First-principles data

SrEuO2 (space group R-3m) was studied in DFT-r2SCAN, where its ΔE_f equals -2.98 eV/atom.
Fe4Co5 (space group I4/mmm) was studied in r2SCAN+rVV10, where its largest atomic magnetic moment equals 3.06 μ_B, its magnetic polarization J equals 2.40 T, its absolute spin polarisation at the Fermi level equals 22 % and its ferromagnetic stabilization energy relative to the lowest competing magnetic order equals 71 meV per magnetic atom.
CaB2C6 (space group Fmm2) was studied in DFT-r2SCAN, where its atomic volume equals 11.4 A^3/atom.
a (001)-oriented KGa(SO4)2 surface (space group C2/m) was studied in DFT-r2SCAN, where its surface formation energy equals 0.34 J/m^2.
Within DFT-r2SCAN, TiWB (space group C2/m) is found to have a shear modulus μ of 181 GPa and a Young's modulus of 441 GPa.
a (100)-oriented Nb3SnH surface (space group Ama2) was studied in DFT-r2SCAN, where its work function φ equals 3.96 eV.
a (001)-oriented Sc4N surface (space group C2/c) was studied in DFT-r2SCAN, where its surface formation energy equals 1.23 J/m^2.
Within DFT-HSE06, Pr3DyO6 (space group R-3) (remark: 4f levels left out) is found to have a calculated band gap E_g of 5.39 eV.
Ca2NiO3Cl (space group P4/nmm) was studied in r2SCAN+U+rVV10, where its atomic volume equals 13.6 A^3/atom.
A dilute Os solute in gamma-Nb4N3 (space group I4/mmm) was studied in DFT-r2SCAN, where its Os solution energy E_sol equals 2.56 eV, its Os solution enthalpy at saturation equals 2.59 eV and its Os solute misfit volume ΔV equals -2.9 Å³.
Within G0W0 with spin-orbit coupling, Sc2Ge2O7 (space group Fd-3m) is found to have a calculated band gap E_g of 6.43 eV.
Bi2In4S9 (space group P21/m) was studied in DFT-r2SCAN, where its high-frequency dielectric constant ε_∞ (r2SCAN) equals 8.12.